second transition state in the aqueous cleavage of the Ge-N bond of GeF3-NH2 (a cluster model of the oxidised surface of a nitride of Ge) by F⁻, 3 further explicit waters, etchant at 1 mol/L, associative path; at this point: 2 H transfers by B3LYP-D4/C-PCM -> Ge–N distance to the leaving group 1.813 Å, unsigned wavenumber of the imaginary mode 725 1/cm
fourth intermediate in the aqueous cleavage of the Ge-N bond of GeF3-NH2 (a cluster model of the oxidised surface of a nitride of Ge) by F⁻, 3 further explicit waters, etchant at 1 mol/L, associative path; at this point: adduct by B3LYP-D4/C-PCM -> Ge–N distance to the leaving group 2.033 Å, internuclear separation R(Ge–O) of the new bond 1.842 Å, bond angle between the newly attached and departing groups 179 degrees